First-principles data

BEEF-vdW gives CoAl8 in I4/mmm an atomic volume of 15.2 Å³/atom.